Au3 Cu1 Pd1 [No. 8] by r²SCAN (remark: doubtful) -> ΔH_mix relative to PdCu4 (I4/m) and PdAu4 (I4/m) -5.604 meV per atom